Computed values

[rev-vdW-DF2] clean Si-Co-Si trilayer-terminated CoSi2(111) with adsorbed C2H4, molecular adsorption, coverage 0.91 nm⁻² (remark: not checked against measurements; distant slab atoms move, so it may depend on the cell's size): binding energy to the surface (negative if bound) = -1.05 eV
[HSE06-D3//r²SCAN+rVV10] SiH2(NEt2)2 adsorbed on hydroxylated monoclinic ZrO2(-111), with 4.5 bridging OH per nm², molecular adsorption, coverage 0.75 nm⁻² (remark: not checked against measurements; a bond of the surface opens): binding energy to the surface (negative if bound) = -2.27 eV